DFT results

[r2SCAN ΔSCF on r2SCAN+rVV10 geometries] adsorbate-free β-Si3N4(10-10), surface N atom (bonded to 3 Si; 2.0 Å below the adsorbate-free surface's top heavy atom) beside reacted aniline (split into C6H6N (on Si) and H (on N)), 0.76 nm⁻² coverage (remark: its lab check passed, but had no case like this; other products may be lower): N 1s BE (vs. E_vac of the adsorbate-free surface, one-point calibration to experiment) = 402.85 eV, N 1s BE shift from the substrate signal = -0.66 eV, N 1s initial-state shift vs. the substrate line = -0.60 eV, final-state contribution to the N 1s core-level shift relative to the substrate peak = -0.06 eV